Crystal; System; Functional; Remark; Result
amorphous HfO2 surface bearing 6.7 OH groups per nm²; reaction Hf(NEtMe)4 → Hf(NEtMe)3* + NEtMe* (Hf(NEtMe)4 = tetrakis(ethylmethylamido)hafnium), supercell area of 1.19 nm²; optB88-vdW//r2SCAN+rVV10; "r2SCAN+rVV10 missed its lab check on barriers; crowded by its periodic images; includes a rearrangement of the surface; one patch of a glass that a learned potential made"; activation barrier (from the adsorbed state) 1.34 eV
amorphous SiO2 with 4.1 OH per nm²; reaction O-H* + Co(iPr-amd)2 → O-Co(iPr-amd)* + HiPr-amd (Co(iPr-amd)2 = bis(N,N'-diisopropylacetamidinato)cobalt), 1.45 nm² cell; r2SCAN+rVV10; "this method missed its lab check on barriers; from a constrained structure, not a true saddle; one patch of a glass that a learned potential made; the slab has a lower form"; "activation barrier (from the adsorbed state) 0.51 eV; transition-state energy (relative to the separated reactants) -1.00 eV"
amorphous MoO3 with 4.1 OH per nm² (a model of molybdenum's native oxide), carrying the product of O-H* + Ru(EtCp)(NC4H4) → O-Ru(EtCp)* + pyrrole; reaction Ru(EtCp)* + H2 → RuH(EtCp)* + H* (with that H on an atom that held the fragment), supercell area of 1.46 nm²; r2SCAN+rVV10; "not checked against measurements; from a constrained structure, not a true saddle; one patch of a glass that a learned potential made; the precursor's own reaction is doubtful"; "activation barrier (from the adsorbed state) 0.73 eV; transition-state energy (relative to the separated reactants) 0.64 eV"
Si(100)-(2×1), with one H on each dimer atom, carrying the product of Mo(MeCp)(CO)2(NO) → Mo(MeCp)(CO)(NO)* + CO; reaction MoH(MeCp)(CO)(NO)* + H2 → MoH2(CO)(NO)* + MeCpH, 1.18 nm² cell; ωB97M-V//r2SCAN+rVV10; "not checked against measurements; a lower path may exist"; "activation barrier (from the adsorbed state) 1.58 eV; transition-state energy (relative to the separated reactants) 1.50 eV"
distorted bare cubic TaN(100) surface; reaction SiMe3(NMe2) → SiMe3* + NMe2* (SiMe3(NMe2) = (dimethylamino)trimethylsilane), supercell area of 1.54 nm²; RPBE//r2SCAN+rVV10; "r2SCAN+rVV10 missed its lab check on barriers; a structure isn't fully relaxed; its electronic state is in doubt; the ideal slab's distortion is peculiar to this cell; the saddle may be that of another motion"; "activation barrier (from the adsorbed state) 0.40 eV; transition-state energy (relative to the separated reactants) 1.15 eV"
pristine TiN(100); "reaction C5H13O2Si* + H2O → C5H14O3Si + H* at a full inhibitor layer of trimethoxy(propyl)silane (bound by Si(nPr)(OMe)3 → SiC5H13O2* + CH3O*; 1.7 per nm²), supercell area of 1.78 nm²"; RPBE//r2SCAN+rVV10; "r2SCAN+rVV10 missed its lab check on layers' densities and losses; other bonds change too"; "activation barrier (from the adsorbed state) 1.18 eV; transition-state energy (relative to the separated reactants) 1.02 eV; reaction energy (from the separated reactants to the separated products) -1.48 eV"
bare W-terminated WC(0001); reaction Hf(NEtMe)4 → Hf(NEtMe)3* + NEtMe* (Hf(NEtMe)4 = tetrakis(ethylmethylamido)hafnium), supercell area of 0.88 nm²; rev-vdW-DF2//r2SCAN+rVV10; "r2SCAN+rVV10 missed its lab check on barriers; a lower, reacted state exists; crowded by its periodic images"; activation barrier (from the adsorbed state) 0.89 eV
clean cobalt (0001) surface; "reaction Ru(acac)2(CO)2 → C12H13O6Ru* + H* (by C-H scission; Ru(acac)2(CO)2 = bis(acetylacetonato)dicarbonylruthenium), supercell area of 1.47 nm²"; r2SCAN+rVV10; "this method missed its lab check on barriers; a higher saddle may lie on the way; an unconfirmed saddle; crowded by its periodic images; the adsorbed molecule has a nearly broken bond"; activation barrier (from the adsorbed state) 0.30 eV